DFT results

monoclinic CuFeI₂Cl₂ (space group C2)
functional: r2SCAN+U+rVV10
hole mass (along a): 1.0 m_e
hole mass (normal to the ab plane): 13 m_e
hole mass (along b): 28 m_e

monoclinic C₂H₅NaO₆P₂Zn (space group P2₁/c)
functional: r2SCAN+rVV10
hole mass (along b): 2.1 m_e
hole mass (at 19° from a): 3.6 m_e
hole mass (at 19° from the normal to the ab plane): 15 m_e

BaCaGa4O8 (space group P-31m)
functional: r2SCAN
hole mass (in the ab plane): 3.9 m_e
hole mass (along c): 33 m_e

tetragonal PtGaTaO₆ (space group P4₂nm)
functional: r2SCAN
hole mass (in the ab plane): 2.3 m_e

monoclinic Ba₂ZnPN (space group P2₁/m)
functional: r2SCAN+rVV10
hole mass (along b): 0.16 m_e
hole mass (at 2° from c): 1.0 m_e
hole mass (at 2° from the normal to the bc plane): 33 m_e

monoclinic C₅H₅CdIN₆O (space group P2₁/c)
functional: r2SCAN+rVV10
hole mass (along b): 6.5 m_e

K2SiS4 (space group C2/m)
functional: r2SCAN+rVV10
hole mass (along b): 0.52 m_e
hole mass (along c): 4.3 m_e
hole mass (normal to the bc plane): 32 m_e

tetragonal YbPS₄ (space group I4₁/acd)
functional: r2SCAN
hole mass (in the ab plane): 4.2 m_e
hole mass (along c): 11 m_e

triclinic BiCuMo₂O₈ (space group P1)
functional: r2SCAN
hole mass (at 10° from [1−10]): 2.8 m_e
hole mass (at 21° from the normal to the bc plane): 4.9 m_e
hole mass (at 9° from the normal to the ab plane): 22 m_e

rhombohedral RbNa₂PmI₆ (space group R3)
functional: r2SCAN+rVV10
hole mass (in the ab plane): 5.8 m_e
hole mass (along c): 6.7 m_e

monoclinic yttrium diselenide (YSe₂) (space group P2₁/c)
functional: r2SCAN
hole mass (along c): 0.077 m_e
hole mass (along b): 0.19 m_e
hole mass (along a): 5.1 m_e

trigonal RbCrGe₂Cl₈ (space group P-3)
functional: r2SCAN+U+rVV10
hole mass (in the ab plane): 4.4 m_e
hole mass (along c): 2.3 m_e

orthorhombic CsPtO₂ (space group Cmcm)
functional: r2SCAN+rVV10
hole mass (along c): 0.56 m_e

monoclinic dibismuth trimolybdenum dodecaoxide (Bi₂Mo₃O₁₂) (space group C2/c)
functional: r2SCAN
hole mass (normal to the bc plane): 0.88 m_e
hole mass (along b): 2.2 m_e
hole mass (along c): 2.5 m_e

orthorhombic Sr₂PdH₄ (space group Pnma)
functional: r2SCAN
hole mass (along a): 0.63 m_e
hole mass (along b): 0.89 m_e
hole mass (along c): 2.9 m_e

monoclinic Tl₂PbCl₈ (space group C2/m)
functional: r2SCAN+rVV10
hole mass (at 6° from the normal to the bc plane): 1.9 m_e
hole mass (along b): 4.5 m_e
hole mass (at 6° from c): 12 m_e

monoclinic SrCeTcN₄ (space group P2₁/m)
functional: r2SCAN
hole mass (along b): 6.5 m_e
hole mass (at 19° from a): 16 m_e
hole mass (at 19° from the normal to the ab plane): 45 m_e

orthorhombic vanadium pentafluoride (VF₅) (space group P2₁2₁2₁)
functional: r2SCAN+rVV10
hole mass (along b): 19 m_e
hole mass (along a): 37 m_e

monoclinic RhAt₃ (space group C2/m)
functional: r2SCAN+rVV10
hole mass (at 9° from [101]): 1.1 m_e
hole mass (along b): 2.0 m_e
hole mass (at 8° from [10−1]): 4.3 m_e

orthorhombic Na₄(SeO₄)₂·3H₂O (space group Fdd2)
functional: r2SCAN
hole mass (along a): 12 m_e
hole mass (along c): 24 m_e

ZnS2O6·6H2O (space group P-1)
functional: r2SCAN+rVV10
hole mass (at 4° from a): 4.8 m_e
hole mass (at 12° from b): 9.6 m_e
hole mass (at 10° from the normal to the ab plane): 43 m_e

monoclinic K₂CoBr₂F₂ (space group C2/m)
functional: r2SCAN+U
hole mass (along c): 2.2 m_e
hole mass (along b): 5.2 m_e

monoclinic NaYP₄O₁₂ (space group P2₁/c)
functional: r2SCAN
hole mass (normal to the ab plane): 3.8 m_e
hole mass (along b): 11 m_e

BaFeAsF (space group P4/nmm)
functional: r2SCAN
hole mass (in the ab plane): 0.74 m_e